Task: estimate the RPBE//rev-vdW-DF2 result for CH3C(C)CCH3 adsorbate on Ru/Si-terminated RuSi(110) in the CsCl structure (remark: the same calculation in rev-vdW-DF2 missed its lab check).
Answer: energy of formation from CH4(g) and H2(g) 6.45 eV

Task: estimate the RPBE//rev-vdW-DF2 result for the cyclic adsorbate cyclo[CCH2CH2CHCCHCH2CH] on an Ir(111) slab (remark: the same calculation in rev-vdW-DF2 missed its lab check).
Answer: energy of formation from CH4(g) and H2(g) 9.54 eV

Q: What does optB88-vdW//rev-vdW-DF2 give for Ir(cyclo[CH2CH2CHCHCH2CHCHCH]) adsorbed on Al/Ir-terminated IrAl(110) (remark: the same calculation in rev-vdW-DF2 missed its lab check)?
A: The formation energy E_f with respect to solid iridium and gaseous CH4 and H2 is 7.41 eV.

Task: estimate the rev-vdW-DF2 result for CH3C(CH2)C(CH3)CH2O* on Ru(10-15) (remark: this method missed its lab check).
Answer: ΔE_f (vs. CH4(g), H2O(g), H2(g)) 3.13 eV

Q: What does optB88-vdW//rev-vdW-DF2 give for SiH3 adsorbed on Si-terminated C54-TiSi2(111) precovered with 4.4 CH3CH(CH3)O per nm² (1.36 nm² cell) (remark: the same calculation in rev-vdW-DF2 missed its lab check on clean surfaces; the surface itself rearranges; an adsorbed state may be short-lived; the layer has a lower arrangement that the search missed; the search may have missed a lower arrangement of the layer)?
A: The energy of formation from SiH4(g) and H2(g) is 0.37 eV and the shift in adsorption energy vs. the clean surface (positive if weaker) is 0.71 eV.

Task: estimate the RPBE//rev-vdW-DF2 result for AlH(acac) adsorbed on Rh(111) (acac: acetylacetonate) (remark: the same calculation in rev-vdW-DF2 missed its lab check).
Answer: formation energy referenced to solid Al and gas-phase CH4, H2O and H2 3.29 eV

Task: estimate the r²SCAN result for one F atom replacing one O atom in amorphous In-Ga-Zn oxide (In:Ga:Zn atomic ratio 1:4:1) (at an O site originally bonded to Ga at 1.83 Å, Ga at 1.87 Å, Ga at 1.97 Å, Fermi level at the conduction band minimum, against ½F2 and ½O2) (remark: a learned potential made the glass; not checked against measurements; one site in one model).
Answer: E_form, charge state +1 -0.31 eV

Task: estimate the HISS result for an O vacancy near the interface of Hf0.5Zr0.5O2/SiO2 on Si(001) (1.7 Å into the amorphous SiO2 from interface 3, the second interface of SiO2 with Hf0.5Zr0.5O2, at a site bonded to 2 Si, Fermi level at the VBM of Si, against O2 molecules) (remark: one site in one model; not converged with the cell's size; not checked against measurements).
Answer: E_form(q = +2) 5.76 eV